DFT results

Task: estimate the HSE06 result for a neutral Pd vacancy (V$_{Pd}$) (next to 10 Ag and 2 Pd) in Pd$_3$Ag$_5$ (No. 65) (32-atom cell, Ag-rich) (remark: doubtful: it includes the strain energy of another functional's geometry).
Answer: formation energy E$_f$ 0.79 eV

Task: estimate the LDA result for Ga substituting for Al (site 2 of 2) in TaCo4Al3 (I4/mmm) (1 in 12) (remark: doubtful: it includes the strain energy of another functional's geometry).
Answer: substitutional energy 0.49 eV